Computed values

[r2SCAN meta-GGA] a-InGaZnO4, Ga atom (bonded to 4 O; 3.51 Å from the defect) at interstitial H (charge +1; as a hydroxyl; nearest metals Ga at 2.5 Å, Zn at 2.5 Å, Zn at 2.5 Å, Zn at 2.6 Å and Ga at 3.0 Å) (remark: not checked against measurements; a learned potential made the glass; without the cell's charged background, about 0.2 eV higher per unit of positive charge; with the core hole its sign may differ): initial-state Ga 1s binding-energy shift (relative to its element's mean in the defect-free film) = 0.21 eV, initial-state Ga 1s binding-energy shift (relative to the same atom without the defect) = 0.08 eV